DFT results

formula & symmetry & case & theory & remark & result \\
\hline
VMo & Pmmn & (010) surface, 13.0 Å film & PBEsol & - & density of states within about 0.2 eV of the Fermi energy 0.988 states/eV per atom \\
intermetallic Rh$_2$NiAl & Fm-3m & - & r2SCAN+SOC & - & density of states within about 0.2 eV of the Fermi energy 0.792 states/eV per atom; maximum spin magnetic moment on a single atom 1.061 μ_B; magnitude of the largest atomic orbital magnetic moment 0.076 μ_B \\
intermetallic Ca$_2$YAg(110) surface & P4mm & slab thickness = 7.7 Å & MGGAC & doubtful & density of states within about 0.2 eV of the Fermi energy 0.916 states/eV per atom \\
TiGe (titanium germanide) & - & (001)-cut slab, about 9 Å thick, with silicon in place of the outermost titanium & HSE06 & - & density of states within about 0.2 eV of the Fermi energy 0.396 states/eV per atom \\
Hf2InB2 & Cmmm & (110) surface, 6.1 Å film & HSE06 & - & density of states within about 0.2 eV of the Fermi energy 0.344 states/eV per atom \\
Ca5Au4Ge & P4/mmm & (101) surface, 10.4 Å film & HSEsol & - & density of states within about 0.2 eV of the Fermi energy 0.415 states/eV per atom \\
RuWO$_5$ (ruthenium tungsten oxide) & Pmma & (100) facet, slab thickness = 7.7 Å & mBEEF & - & density of states within about 0.2 eV of the Fermi energy 0.375 states/eV per atom \\
Pt$_{6}$IrFe & #139 & (100) face, 5.8 Å thin film & HISS & - & density of states within about 0.2 eV of the Fermi energy 0.472 states/eV per atom; spin polarisation in the vicinity of the Fermi level -31.47 %; maximum spin magnetic moment on a single atom 3.769 μ_B \\
In6GaSn2 & C2/m & (100) surface, 18.6 Å film & BEEF-vdW & doubtful & density of states within about 0.2 eV of the Fermi energy 0.474 states/eV per atom \\
intermetallic RuCuAl$_3$(110) surface & I4mm & slab thickness = 4.4 Å & PBEsol & doubtful & density of states within about 0.2 eV of the Fermi energy 0.503 states/eV per atom \\
Ba$_2$Pt$_6$GeAs & R-3m & - & HSE06 & - & density of states within about 0.2 eV of the Fermi energy 0.346 states/eV per atom \\
intermetallic La$_5$YIn$_6$(001) surface & Immm & slab thickness = 8.2 Å & r2SCAN & - & density of states within about 0.2 eV of the Fermi energy 1.066 states/eV per atom \\
intermetallic Co$_5$Pd(10-10) surface & P-3m1 & slab thickness = 4.4 Å & PBEsol & - & density of states within about 0.2 eV of the Fermi energy 1.074 states/eV per atom; spin polarisation in the vicinity of the Fermi level -71.94 %; maximum spin magnetic moment on a single atom 1.936 μ_B \\
intermetallic Au$_2$Al(010) surface & Cmc2$_1$ & slab thickness = 8.9 Å & r2SCAN & - & density of states within about 0.2 eV of the Fermi energy 0.377 states/eV per atom \\
WMo & - & (100) film, about 8 Å thick, with Nb for the outermost Mo & HSE06 & - & density of states within about 0.2 eV of the Fermi energy 0.633 states/eV per atom \\
Hf$_2$VS$_6$ (hafnium vanadium sulfide) & R-3 & two-dimensional structure, 2-layer slab & WC & - & density of states within about 0.2 eV of the Fermi energy 0.505 states/eV per atom; spin polarisation in the vicinity of the Fermi level 99.15 %; maximum spin magnetic moment on a single atom 1.168 μ_B \\
intermetallic BaMg$_5$Pt$_2$(010) surface & Immm & slab thickness = 4.1 Å & HSE12s & doubtful & density of states within about 0.2 eV of the Fermi energy 0.495 states/eV per atom \\
BaAuGe (barium gold germanide) & P-6m2 & (11-20) facet, slab thickness = 4.4 Å & PBEsol & - & density of states within about 0.2 eV of the Fermi energy 1.126 states/eV per atom \\
intermetallic Au$_2$In(101) surface & I4/mcm & slab thickness = 13.6 Å & PBEsol & doubtful & density of states within about 0.2 eV of the Fermi energy 0.340 states/eV per atom \\
intermetallic AgAu$_3$Sn & C2/c & - & LDA & - & density of states within about 0.2 eV of the Fermi energy 0.278 states/eV per atom \\
intermetallic Pt$_2$Ga$_2$Al(10-10) surface & P-3m1 & slab thickness = 11.0 Å & MS-PBEl & - & density of states within about 0.2 eV of the Fermi energy 0.322 states/eV per atom \\
intermetallic Mg$_2$Y(001) surface & I4$_1$/amd & slab thickness = 20.6 Å & LDA & - & density of states within about 0.2 eV of the Fermi energy 1.173 states/eV per atom \\
intermetallic Pt$_3$Ni$_2$Al(010) surface & Cmmm & slab thickness = 17.4 Å & HSE06 & - & density of states within about 0.2 eV of the Fermi energy 0.243 states/eV per atom; spin polarisation in the vicinity of the Fermi level -11.50 % \\
intermetallic Nb$_2$W$_6$Mo$_3$(110) surface & C2/m & slab thickness = 8.8 Å & r2SCAN+SOC & - & density of states within about 0.2 eV of the Fermi energy 0.768 states/eV per atom \\
Ti5Si & Cmmm & (100) surface, 7.8 Å film & vdW-DF-cx & - & density of states within about 0.2 eV of the Fermi energy 1.310 states/eV per atom \\
intermetallic BaAgZn$_2$(11-20) surface & R-3m & slab thickness = 9.0 Å & optB88-vdW & - & density of states within about 0.2 eV of the Fermi energy 0.671 states/eV per atom \\
PtB & P-3m1 & (10-10) surface, 13.3 Å film & MS-B86bl & - & density of states within about 0.2 eV of the Fermi energy 0.209 states/eV per atom \\
Ce$_2$AuP$_2$O(110) surface & C2/m & slab thickness = 3.9 Å & optPBE-vdW & - & density of states within about 0.2 eV of the Fermi energy 2.010 states/eV per atom; spin polarisation in the vicinity of the Fermi level 90.17 %; maximum spin magnetic moment on a single atom 0.614 μ_B \\
intermetallic CuInSn$_2$(110) surface & P4/mmm & slab thickness = 9.1 Å & HSE06 & doubtful & density of states within about 0.2 eV of the Fermi energy 0.342 states/eV per atom \\
intermetallic FeRh$_5$Ga$_4$ & P4/mmm & - & r2SCAN & - & density of states within about 0.2 eV of the Fermi energy 0.373 states/eV per atom; spin polarisation in the vicinity of the Fermi level -24.53 %; maximum spin magnetic moment on a single atom 3.419 μ_B \\
lanthanum diantimonide (LaSb$_2$) & P4/nmm & (100) facet, slab thickness = 13.6 Å & HSE06 & - & density of states within about 0.2 eV of the Fermi energy 0.344 states/eV per atom \\
YGaI (yttrium gallium iodide) & P-3m1 & - & SG4 & - & density of states within about 0.2 eV of the Fermi energy 0.254 states/eV per atom \\